At the r²SCAN level, Br trapped at a vacancy of Cu in CuAl2 (I4/mcm) (Br next to 6 Al and 2 Cu, one Al atom moved from its own site to a site of Cu) shows a nearest Br–Al separation of 2.53 Å, a nearest Br–Cu separation of 2.76 Å and a Br offset from the closest perfect-lattice Al position (a vacancy) of 1.13 Å.